Simulation summary

Q: What does r2SCAN+U+rVV10 give for tetragonal Cu₂CdO₄ (#88)?
A: The density is 6.84 g/cc and the formation energy ΔE_cp relative to the most competing phases is -6 meV/atom.

Task: estimate the r2SCAN+rVV10 result for the monoclinic P₂H(001) surface (#12).
Answer: valence band maximum below the vacuum level 5.03 eV

Q: What does r2SCAN give for LaGa2Al2 (I4/mmm)?
A: The density is 5.44 g/cc, the formation energy ΔE_cp relative to the most competing phases is -17 meV/atom, the E_coh per atom is 3.91 eV per atom and the DOS(E_F) is 0.45 per eV per atom.

Q: What does r2SCAN give for tetragonal Ti₄CoBi₂ (#140)?
A: The mean atomic volume is 19.4 Å³/atom.